We ran rev-vdW-DF2 on solid Ti(C14H24N)(C7H7) (C14H24N has SMILES Cc1c(C(C)(C)C)[n-]c(C(C)(C)C)c1C, C7H7 has SMILES C1=CC=C[CH-]C=C1) (molecular crystal, space group P212121, 4 formula units per primitive cell, hypothetical packing copied from the Zr analogue) (remark: this method missed its lab check on differences between like compounds; this functional's sublimation energies depend on the pseudopotentials) and found that its static energy of sublimation ΔE_sub, phonons and molecular vibrations excluded is 125.2 kJ mol⁻¹, its ΔH_subl at 298 K (est., static energy less 2RT) is 120.2 kJ mol⁻¹, its crystal dissociation energy into unrelaxed monomers is 129.0 kJ mol⁻¹ and its ΔE_relax (isolated molecule, crystal geometry → optimized geometry) is -3.8 kJ mol⁻¹. When solid Co(C13H15)2 (C13H15 has SMILES CC(C)(C)[c-]1ccc2ccccc21) (molecular crystal in the P21/c structure, primitive cell of 2 formula units) is calculated with rev-vdW-DF2 (remark: this method missed its lab check on differences between like compounds; this functional's sublimation energies depend on the pseudopotentials), the static energy of sublimation ΔE_sub, phonons and molecular vibrations excluded is 140.7 kJ mol⁻¹, the ΔH_subl at 298 K (est., static energy less 2RT) is 135.8 kJ mol⁻¹, the crystal dissociation energy into unrelaxed monomers is 143.1 kJ mol⁻¹ and the ΔE_relax (isolated molecule, crystal geometry → optimized geometry) is -2.3 kJ mol⁻¹. We ran PBE0-D4//rev-vdW-DF2 on solid Al(py)Br3 (molecular crystal in the P21/c structure, primitive cell of 4 formula units) (remark: the same calculation in rev-vdW-DF2 missed its lab check on differences between like compounds) and found that its static energy of sublimation ΔE_sub, phonons and molecular vibrations excluded is 119.4 kJ mol⁻¹, its ΔH_subl at 298 K (est., static energy less 2RT) is 114.4 kJ mol⁻¹ and its dispersion component (D4) of the static energy of sublimation is 92.7 kJ mol⁻¹. When solid Al(C6H15N)Br3 (C6H15N has SMILES CCN(CC)CC) (molecular crystal, space group Pna21, 4 formula units per primitive cell, an ordered model of a disordered crystal) is calculated with PBE0-D4//rev-vdW-DF2 (remark: the same calculation in rev-vdW-DF2 missed its lab check on differences between like compounds), the static energy of sublimation ΔE_sub, phonons and molecular vibrations excluded is 106.2 kJ mol⁻¹, the ΔH_subl at 298 K (est., static energy less 2RT) is 101.2 kJ mol⁻¹ and the dispersion component (D4) of the static energy of sublimation is 91.0 kJ mol⁻¹. When the sublimation Ga2(OtBu)2(Me)2Cl2(s) → Ga2(OtBu)2(Me)2Cl2(g) (molecular crystal in the P21/c structure, primitive cell of 2 formula units) is calculated with PBE0-D4//rev-vdW-DF2 (remark: the same calculation in rev-vdW-DF2 missed its lab check on differences between like compounds), the static energy of sublimation ΔE_sub, phonons and molecular vibrations excluded is 100.2 kJ mol⁻¹, the ΔH_subl at 298 K (est., static energy less 2RT) is 95.3 kJ mol⁻¹ and the dispersion component (D4) of the static energy of sublimation is 96.2 kJ mol⁻¹. When the sublimation Al2(C3H7S)6(s) → Al2(C3H7S)6(g) (C3H7S has SMILES CC(C)[S-]) (molecular crystal, space group P-1, 1 formula unit per primitive cell, an ordered model of a disordered crystal) is calculated with PBE0-D4//rev-vdW-DF2 (remark: the same calculation in rev-vdW-DF2 missed its lab check on differences between like compounds), the static energy of sublimation ΔE_sub, phonons and molecular vibrations excluded is 143.1 kJ mol⁻¹, the ΔH_subl at 298 K (est., static energy less 2RT) is 138.1 kJ mol⁻¹ and the dispersion component (D4) of the static energy of sublimation is 151.0 kJ mol⁻¹. When solid C10H32Si6 (SMILES C[SiH]1[Si](C)(C)[Si](C)(C)[SiH](C)[Si](C)(C)[Si]1(C)C) (molecular crystal in the P21/c structure, primitive cell of 2 formula units) is calculated with r²SCAN-D4//rev-vdW-DF2 (remark: the same calculation in rev-vdW-DF2 missed its lab check on differences between like compounds), the static energy of sublimation ΔE_sub, phonons and molecular vibrations excluded is 94.9 kJ mol⁻¹, the latent heat of sublimation at 298 K is 90.7 kJ mol⁻¹ and the dispersion component (D4) of the static energy of sublimation is 69.8 kJ mol⁻¹. When the sublimation Nb2Cl10(s) → Nb2Cl10(g) (molecular crystal, space group C2/m, 3 formula units per primitive cell) is calculated with r²SCAN+rVV10//rev-vdW-DF2 (remark: the same calculation in rev-vdW-DF2 missed its lab check on differences between like compounds), the static energy of sublimation ΔE_sub, phonons and molecular vibrations excluded is 122.5 kJ mol⁻¹ and the latent heat of sublimation at 298 K is 117.5 kJ mol⁻¹. When solid In(iPr-guan)3 (molecular crystal in the P-1 structure, primitive cell of 2 formula units) is calculated with PBE0-D4//rev-vdW-DF2 (remark: the same calculation in rev-vdW-DF2 missed its lab check on differences between like compounds), the static energy of sublimation ΔE_sub, phonons and molecular vibrations excluded is 120.0 kJ mol⁻¹, the latent heat of sublimation at 298 K is 116.4 kJ mol⁻¹ and the dispersion component (D4) of the static energy of sublimation is 153.0 kJ mol⁻¹. We ran PBE0-D4//rev-vdW-DF2 on solid Ga(iPr-guan)(NMe2)2 (molecular crystal in the P21/c structure, primitive cell of 4 formula units) (remark: the same calculation in rev-vdW-DF2 missed its lab check on differences between like compounds) and found that its static energy of sublimation ΔE_sub, phonons and molecular vibrations excluded is 99.4 kJ mol⁻¹, its ΔH_subl at 298 K (est., static energy less 2RT) is 94.5 kJ mol⁻¹ and its dispersion component (D4) of the static energy of sublimation is 107.2 kJ mol⁻¹. When the sublimation Cu2(C5H10NSe2)4(s) → Cu2(C5H10NSe2)4(g) (C5H10NSe2 has SMILES CCN(CC)C(=[Se])[Se-]) (molecular crystal in the P21/c structure, primitive cell of 2 formula units) is calculated with r²SCAN+rVV10//rev-vdW-DF2 (remark: the same calculation in rev-vdW-DF2 missed its lab check on differences between like compounds), the static energy of sublimation ΔE_sub, phonons and molecular vibrations excluded is 275.3 kJ mol⁻¹ and the ΔH_subl at 298 K (est., static energy less 2RT) is 270.4 kJ mol⁻¹. We ran PBE0-D4//rev-vdW-DF2 on solid Ga(C9H21Sb)(tBu)3 (C9H21Sb has SMILES C[CH](C)[Sb]([CH](C)C)[CH](C)C) (molecular crystal in the P21/c structure, primitive cell of 4 formula units) (remark: the same calculation in rev-vdW-DF2 missed its lab check on differences between like compounds) and found that its static energy of sublimation ΔE_sub, phonons and molecular vibrations excluded is 109.9 kJ mol⁻¹, its ΔH_subl at 298 K (est., static energy less 2RT) is 104.9 kJ mol⁻¹ and its dispersion component (D4) of the static energy of sublimation is 128.8 kJ mol⁻¹. When solid La(C8H17N2)3 (C8H17N2 has SMILES CC[N-]C(C)=NC(C)(C)C) (molecular crystal, space group P21/c, 4 formula units per primitive cell, hypothetical packing copied from the Gd analogue) is calculated with r²SCAN-D4//rev-vdW-DF2 (remark: the same calculation in rev-vdW-DF2 missed its lab check on differences between like compounds), the static energy of sublimation ΔE_sub, phonons and molecular vibrations excluded is 138.8 kJ mol⁻¹, the ΔH_subl at 298 K (est., static energy less 2RT) is 133.9 kJ mol⁻¹ and the dispersion component (D4) of the static energy of sublimation is 99.7 kJ mol⁻¹. We ran rev-vdW-DF2 on the sublimation 1/2 Ga2(NEt2)2(tBu)2H2(s) → GaC8H20N(g) (molecular crystal in the P21/c structure, primitive cell of 2 formula units) (remark: this method missed its lab check on differences between like compounds; this functional's sublimation energies depend on the pseudopotentials) and found that its static energy of sublimation ΔE_sub, phonons and molecular vibrations excluded is 148.1 kJ mol⁻¹ and its ΔH_subl at 298 K (est., static energy less 2RT) is 143.2 kJ mol⁻¹. When solid Al(C9H18NO)(C7H13N)H2 (C9H18NO has SMILES CC1(C)CCCC(C)(C)N1[O-], C7H13N has SMILES C1CN2CCC1CC2) (molecular crystal in the P21/m structure, primitive cell of 2 formula units) is calculated with r²SCAN-D4//rev-vdW-DF2 (remark: the same calculation in rev-vdW-DF2 missed its lab check on differences between like compounds), the static energy of sublimation ΔE_sub, phonons and molecular vibrations excluded is 115.5 kJ mol⁻¹, the ΔH_subl at 298 K (est., static energy less 2RT) is 110.6 kJ mol⁻¹ and the dispersion component (D4) of the static energy of sublimation is 72.1 kJ mol⁻¹. We ran r²SCAN-D4//rev-vdW-DF2 on the sublimation Ti2(C4H11N)4(NtBu)2Cl4(s) → Ti2(C4H11N)4(NtBu)2Cl4(g) (C4H11N has SMILES CC(C)(C)N) (molecular crystal, space group P21/c, 2 formula units per primitive cell) (remark: the same calculation in rev-vdW-DF2 missed its lab check on differences between like compounds) and found that its static energy of sublimation ΔE_sub, phonons and molecular vibrations excluded is 186.5 kJ mol⁻¹, its ΔH_subl at 298 K (est., static energy less 2RT) is 181.5 kJ mol⁻¹ and its dispersion component (D4) of the static energy of sublimation is 116.6 kJ mol⁻¹. When the sublimation 1/2 In2(C8H18As)2(Et)4(s) → InAsC12H28(g) (C8H18As has SMILES CC(C)(C)[As-]C(C)(C)C) (molecular crystal in the P2/c structure, primitive cell of 2 formula units) is calculated with rev-vdW-DF2 (remark: this method missed its lab check on differences between like compounds; this functional's sublimation energies depend on the pseudopotentials), the static energy of sublimation ΔE_sub, phonons and molecular vibrations excluded is 167.4 kJ mol⁻¹ and the ΔH_subl at 298 K (est., static energy less 2RT) is 162.4 kJ mol⁻¹. When solid Ga(tBu)3 (disordered molecular solid treated as ordered, P21/c symmetry, primitive cell of 8 formula units, packing assumed from the corresponding aluminum compound) is calculated with r²SCAN-D4//rev-vdW-DF2 (remark: the same calculation in rev-vdW-DF2 missed its lab check on differences between like compounds), the static energy of sublimation ΔE_sub, phonons and molecular vibrations excluded is 82.7 kJ mol⁻¹, the ΔH_subl at 298 K (est., static energy less 2RT) is 77.8 kJ mol⁻¹ and the dispersion component (D4) of the static energy of sublimation is 55.6 kJ mol⁻¹. We ran rev-vdW-DF2 on solid Zr(C6H6NO)2(NMe2)2 (C6H6NO has SMILES Cc1cccc([O-])n1) (molecular solid, P-1, 2 f.u. per primitive cell, assumed isostructural with the titanium analogue) (remark: this method missed its lab check on differences between like compounds; this functional's sublimation energies depend on the pseudopotentials) and found that its static energy of sublimation ΔE_sub, phonons and molecular vibrations excluded is 132.3 kJ mol⁻¹, its ΔH_subl at 298 K (est., static energy less 2RT) is 127.3 kJ mol⁻¹, its crystal dissociation energy into unrelaxed monomers is 137.7 kJ mol⁻¹ and its ΔE_relax (isolated molecule, crystal geometry → optimized geometry) is -5.4 kJ mol⁻¹. When Zr(BH4)4 (solid) (crystalline molecular solid, P-43m symmetry, primitive-cell Z = 1) is calculated with r²SCAN+rVV10//rev-vdW-DF2 (remark: the same calculation in rev-vdW-DF2 missed its lab check on differences between like compounds; the crystal has an imaginary mode), the static energy of sublimation ΔE_sub, phonons and molecular vibrations excluded is 53.8 kJ mol⁻¹ and the latent heat of sublimation at 298 K is 49.6 kJ mol⁻¹. We ran PBE0-D4//rev-vdW-DF2 on solid W(C6H5O)6 (C6H5O has SMILES [O-]c1ccccc1) (molecular crystal, space group P21/c, 4 formula units per primitive cell) (remark: the same calculation in rev-vdW-DF2 missed its lab check on differences between like compounds) and found that its static energy of sublimation ΔE_sub, phonons and molecular vibrations excluded is 198.3 kJ mol⁻¹, its ΔH_subl at 298 K (est., static energy less 2RT) is 193.3 kJ mol⁻¹ and its dispersion component (D4) of the static energy of sublimation is 225.8 kJ mol⁻¹. We ran PBE0-D4//rev-vdW-DF2 on solid Al(C14H28NSi3)(Et)2 (C14H28NSi3 has SMILES C[Si](C)(C)[C-]([Si](C)(C)C)[Si](C)(C)c1ccccn1) (molecular crystal in the P-1 structure, primitive cell of 2 formula units) (remark: the same calculation in rev-vdW-DF2 missed its lab check on differences between like compounds) and found that its static energy of sublimation ΔE_sub, phonons and molecular vibrations excluded is 119.5 kJ mol⁻¹, its ΔH_subl at 298 K (est., static energy less 2RT) is 114.6 kJ mol⁻¹ and its dispersion component (D4) of the static energy of sublimation is 128.9 kJ mol⁻¹. We ran r²SCAN+rVV10//rev-vdW-DF2 on solid Ga2(tmeda)(Me)6 (molecular crystal in the P21/c structure, primitive cell of 2 formula units) (remark: the same calculation in rev-vdW-DF2 missed its lab check on differences between like compounds) and found that its static energy of sublimation ΔE_sub, phonons and molecular vibrations excluded is 126.8 kJ mol⁻¹ and its latent heat of sublimation at 298 K is 120.5 kJ mol⁻¹. We ran r²SCAN-D4//rev-vdW-DF2 on solid Ga(C7H9N)Cl2H (C7H9N has SMILES Cc1cncc(C)c1) (molecular crystal in the P21/c structure, primitive cell of 4 formula units) (remark: the same calculation in rev-vdW-DF2 missed its lab check on differences between like compounds) and found that its static energy of sublimation ΔE_sub, phonons and molecular vibrations excluded is 116.7 kJ mol⁻¹, its latent heat of sublimation at 298 K is 110.3 kJ mol⁻¹ and its dispersion component (D4) of the static energy of sublimation is 54.9 kJ mol⁻¹.